First-principles data

Task: estimate the r2SCAN+rVV10 result for Bi2Cd [#58].
Answer: net spin moment 0.00 μ_B/atom

Task: estimate the r2SCAN meta-GGA result for KNaGdTaO5 [P4/nmm] (remark: the magnetic order is undecided).
Answer: net spin moment 0.78 μ_B/atom

Q: What does r2SCAN meta-GGA give for SnGa2MgN4 [#7]?
A: The net spin moment is 0.00 μ_B/atom.

Task: estimate the DFT-LDA result for rock-salt TaC.
Answer: net spin moment 0.00 μ_B/atom

Q: What does r2SCAN meta-GGA give for CaW15Rh48 [Fmm2]?
A: The net spin moment is 0.00 μ_B/atom.

Q: What does r2SCAN+rVV10 give for Ba3Lu2O6 [I4/mmm]?
A: The net spin moment is 0.00 μ_B/atom.

Q: What does HSE06 hybrid DFT give for Ti3Ca4O10 [#61]?
A: The net spin moment is 0.00 μ_B/atom.

Q: What does r2SCAN meta-GGA give for Si2BSb [#122]?
A: The net spin moment is 0.00 μ_B/atom.